Simulation summary

Crystal & Symmetry & Case & Theory & Result \\
\hline
C2H8N2 & P21/c & P = 1 GPa & DSH & calculated smallest valence-to-conduction band gap at the same k-point 8.141 eV \\
InRh6V & P4/mmm & - & PBEsol & min. optical phonon freq. at Γ (imag. as negative) 106.9 cm⁻¹ \\